Computed values

We ran r2SCAN+rVV10 with independent particles and HSE06's gap on Al₅As₃Se₃ (Pmm2) (gap: HSE06, wavelength: 589, thickness: 500) and found that its spread of the onset of absorption between polarisations is 0.39 eV, its absorption coefficient at 589 nm is 0.01 per μm, its limiting solar efficiency of a film 500 nm thick is 3.6 % and its electronic permittivity by independent particles is 6.67. When Sn₂TeS (P2₁/m) (gap: HSE06, wavelength: 589, thickness: 500) is calculated with r2SCAN+rVV10 with independent particles and HSE06's gap, the spread of the onset of absorption between polarisations is 0.15 eV, the absorption coefficient at 589 nm is 37.85 per μm, the limiting solar efficiency of a film 500 nm thick is 22.5 % and the electronic permittivity by independent particles is 16.83. We ran r2SCAN with independent particles and HSE06's gap on YAlCO (P6₃mc) and found that its spread of the onset of absorption between polarisations is 0.23 eV, its electronic permittivity by independent particles is 6.27, its limiting solar efficiency of a film 500 nm thick is 2.0 % and its absorption coefficient at 589 nm is 0.00 per μm. When Cu₃TaTe₂Se₂ (Cmm2) is calculated with r2SCAN+rVV10 with independent particles and HSE06's gap, the spread of the onset of absorption between polarisations is 0.17 eV, the electronic permittivity by independent particles is 8.20, the limiting solar efficiency of a film 500 nm thick is 9.0 % and the absorption coefficient at 589 nm is 0.00 per μm.